Compound; Symmetry; Case; Functional; Remark; Total magnetization of the cell [μB]; Highest spin magnetic moment among all atomic sites [μB]
MgGeCS; No. 25; v_Ge^0 center, 32-atom cell; PBE; -; 3.956; 1.483
ScAlN2; No. 156; O_N center (site 2 of 6), 1 in 18; LDA; doubtful; 0.212; 0.043
SrLaGaO4; Imm2; neutral Ga-on-Sr antisite, under -1.5% of biaxial strain in the (100) plane, 35-atom cell; WC; -; 1; 0.507
CoC2N2S2; No. 12; v_Co^0 center, 28-atom cell; rVV10; -; 1; 0.417